First-principles data

Rb2Pb(CO3)2 (R-3m) was studied in r²SCAN, where its splitting of the top two valence bands equals 0.00 eV. orthorhombic Mo3Cr5 (Cmmm, No. 65) was studied in r²SCAN, where its abs. cross section per particle volume (small sphere in water, 400–700 nm) equals 6.8 μm²/μm³ and its abs. cross section per particle volume (small sphere in water, 700–1350 nm) equals 2.5 μm²/μm³. monoclinic Mg3MoN4 (C2/m, No. 12) was studied in r²SCAN, where its electric field gradient V_zz at Mo equals 13.2 ×10²¹ V/m², its asymmetry parameter η of the Mo EFG tensor equals 0.01, its magnitude of e²qQ/h at the Mo site equals 7.01 MHz and its highest-frequency Mo NQR line equals 2.10 MHz. Within r2SCAN+rVV10, monoclinic La4BiPS2 (P2/m, No. 10) is found to have a reflectance at 450 nm of 30 %, a reflectance at 550 nm of 28 %, a reflectance at 633 nm of 24 % and a reflectance at 650 nm of 23 %. Within r²SCAN, tetragonal Fe2IrGa (P4/mmm, No. 123) is found to have an Im ε_inter at ħω = 3 eV of 13 and an Im ε_inter at ħω = 5 eV of 8.7. Sc2S (P63mc) was studied in r²SCAN, where its logarithmic volume derivative of the magnetic moment equals -2.69 and its bulk modulus (K) equals 76.6 GPa. tetragonal ordered CaPt2Sn0.5Ge1.5 (P-4m2, No. 115) was studied in r²SCAN, where its Ge 4s electron count per atom (filled states) equals 1.5, its E_F-referenced center of mass of the occupied Ge 4s partial DOS equals -9.24 eV, its Ge 4p electron count per atom (filled states) equals 3.0 and its E_F-referenced center of mass of the occupied Ge 4p partial DOS equals -3.93 eV. Within r²SCAN, triclinic Ag2Nb4O7(SeO3)4 (P-1, No. 2) is found to have a hull distance of 0.0 meV/atom, a cohesive energy of 5.06 eV/atom and a mass per unit volume of 4.77 g cm⁻³. rhombohedral Na3CaIn3Cl8 (R-3m, No. 166) was studied in r2SCAN+rVV10 shifted to the HSE06 gap, where its direct-transition absorption onset at α = 1 × 10⁴ cm⁻¹ equals 3.64 eV, its theoretical onset–gap separation (E_onset − E_gap) equals 0.54 eV, its direct-transition absorption onset at α = 10 × 10⁴ cm⁻¹ equals 3.70 eV, its direct optical absorption coefficient α at λ = 589 nm equals 0.00 per μm and its photovoltaic efficiency limit of a 0.5 μm film from direct optical transitions equals 0.6 %. orthorhombic Cu6ZnAl5 (Immm, No. 71) was studied in r²SCAN (remark: metallic, and in good metals electrons carry most of the heat), where its bulk/shear modulus ratio equals 4.00, its speed of sound (longitudinal) equals 5.36 km/s, its speed of sound (transverse waves) equals 2.32 km/s, its average speed of sound equals 2.62 km/s, its Debye temp. equals 334 K and its minimum lattice thermal conductivity κ_min equals 1.0 W/m·K. Experiment gives CuSeO3 (phase not stated) a formation enthalpy of -386.9 kJ/mol (single crystal, 298.15 K, solution calorimetry). Within r2SCAN+U+rVV10, monoclinic cupric selenite (C2/m, No. 12) is found to have a heat of formation of -0.8 eV/atom. Y2Ni3Cu4 (Fmmm) was studied in r²SCAN, where its density of states at the Fermi level equals 0.62 per eV per atom. Within r²SCAN, monoclinic Nd2B8O15 (P2/c, No. 13) is found to have a splitting of the top two valence bands of 0.10 eV. monoclinic LiSrInO3 (P21/m, No. 11) was studied in r²SCAN, where its In 5s electron count per atom (filled states) equals 0.6, its band center ε_5s − E_VBM of occupied In states equals -4.24 eV, its In 5p electron count per atom (filled states) equals 0.8, its band center ε_5p − E_VBM of occupied In states equals -2.41 eV, its O 2p electron count per atom (filled states) equals 5.2 and its band center ε_2p − E_VBM of occupied O states equals -1.25 eV. monoclinic KCr2HfO8 (C2/m, No. 12) was studied in r2SCAN+U, where its net magnetization equals 0.1 Bohr magnetons per atom. triclinic BaMnGe2Cl8 (P-1, No. 2) was studied in HSE06, where its theoretical band gap E_g equals 3.8 eV. Within r2SCAN+rVV10, monoclinic C8H17N3O4 (P21, No. 4) is found to have a minimum hydrogen–oxygen bond distance d_min of 1.00 Å, a minimum hydrogen–nitrogen bond distance d_min of 1.02 Å, a minimum carbon–hydrogen bond distance d_min of 1.09 Å and a minimum carbon–oxygen bond distance d_min of 1.23 Å. monoclinic CsTlTiTe3 (C2/c, No. 15) was studied in r2SCAN+rVV10, where its band center ε_3d − E_VBM of occupied Ti states equals -2.04 eV, its Te 5s electron count per atom (filled states) equals 1.8, its band center ε_5s − E_VBM of occupied Te states equals -10.65 eV, its Te 5p electron count per atom (filled states) equals 4.6 and its band center ε_5p − E_VBM of occupied Te states equals -2.06 eV. cubic copper(I) tetrathiophosphate (P-43m, No. 215) was studied in HSE06, where its theoretical E_g^dir equals 1.32 eV, its theoretical band-gap energy (incl. SOC) equals 0.80 eV and its theoretical minimum direct band gap with spin-orbit coupling equals 1.31 eV. Within r2SCAN+rVV10, Sr2GaBr (P21/m) is found to have a Sr 4d contribution to N(E_F) in states per eV per Sr atom of 0.18, a Ga 4s contribution to N(E_F) in states per eV per Ga atom of 0.006, a Ga 4p contribution to N(E_F) in states per eV per Ga atom of 0.16 and a Br 4p contribution to N(E_F) in states per eV per Br atom of 0.015. Within r2SCAN+rVV10, monoclinic In2SnSbTe4 (P2/m, No. 10) is found to have a reflectance trough wavelength of 700 nm and a dip reflectance of 63 %. hexagonal dicesium sulfide (P63/mmc, No. 194) was studied in r2SCAN+rVV10, where its electron effective mass for density of states calculations equals 0.49 mₑ, its effective density of states for electrons at room temperature equals 8.7e+18 cm^-3, its energy difference between the first and second conduction bands equals 0.46 eV, its hole eff. mass equals 1.3 mₑ, its hole density-of-states effective mass equals 2.2 mₑ and its effective density of states in the valence band at room temperature equals 7.9e+19 cm^-3. LiSrCrF6 (P312) was studied in HSE06, where its theoretical band gap E_g equals 6.0 eV. Within r2SCAN+U, Mn3Fe2Sb(PO4)6 (P1) is found to have a bulk/shear modulus ratio of 3.02, a speed of sound (longitudinal) of 7.05 km/s, a speed of sound (transverse waves) of 3.38 km/s, an average speed of sound of 3.80 km/s, a Debye temp. of 490 K and a minimum lattice thermal conductivity κ_min of 1.4 W/m·K. monoclinic LaMg11Pd (C2/m, No. 12) was studied in r²SCAN, where its Im ε_inter at ħω = 3 eV equals 9.4 and its Im ε_inter at ħω = 5 eV equals 2.1. Ir5Ga (Cmmm) was studied in r²SCAN, where its ħω_p equals 4.17 eV, its root-mean-square Fermi velocity equals 3.45 ×10⁵ m/s, its resistivity–mean free path product (ρλ) equals 10.8 ×10⁻¹⁶ Ω m², its ħω_p,min equals 3.26 eV, its maximum plasma frequency equals 4.59 eV and its ρλ product along the best axis equals 8.81 ×10⁻¹⁶ Ω m². trigonal Tl6Ge2O7 (P-3, No. 147) was studied in r2SCAN+SOC, where its hole-band spin splitting equals 0.00 meV, its valence-band linear Rashba/Dresselhaus spin-splitting coefficient equals 0.00 eV Å, its conduction-band spin splitting equals 0.00 meV and its spin-splitting strength α in the conduction band equals 0.00 eV Å. Within r²SCAN, cubic ScMgNiRh (F-43m, No. 216) is found to have an Im ε_inter at ħω = 0.5 eV of 79, an Im ε_inter at ħω = 0.75 eV of 46, an Im ε_inter at ħω = 1 eV of 40, an Im ε_inter at ħω = 1.25 eV of 25, an Im ε_inter at ħω = 1.5 eV of 15 and an Im ε_inter at ħω = 2 eV of 11. Within r²SCAN, cubic GdFe4P12 (Im-3, No. 204) is found to have a mean Bader charge on gadolinium atoms of 1.71 e, a mean Bader charge on iron atoms of 0.28 e and a mean Bader charge on phosphorus atoms of -0.23 e. Within r²SCAN, orthorhombic La6Co2Sb (Immm, No. 71) is found to have a total DOS at the Fermi energy calculated with SOC of 0.82 per eV per atom. Within r²SCAN, Rb3BaZn2F9 (P-3m1) is found to have a theoretical band gap E_g of 5.1 eV. Within HSE06, monoclinic OsI2Cl8 (C2/m, No. 12) is found to have a theoretical band gap E_g of 0.5 eV.